DFT results

Ti₃TaNb₂GeSi₂ in Amm2, orthorhombic was studied in r2SCAN+SOC (remark: doubtful: it includes the strain energy of another functional's geometry), where its excess enthalpy over a mechanical mixture of P6̄2m Ti₃Nb₃GeSi₂ and P6̄2m Ti₃Ta₃GeSi₂ equals 0.254 meV/atom.
Within LDA+SOC, Ti₃Ta₂NbGeSi₂ in Amm2, orthorhombic (remark: doubtful: it includes the strain energy of another functional's geometry) is found to have an excess enthalpy over a mechanical mixture of P6̄2m Ti₃Nb₃GeSi₂ and P6̄2m Ti₃Ta₃GeSi₂ of 0.170 meV/atom.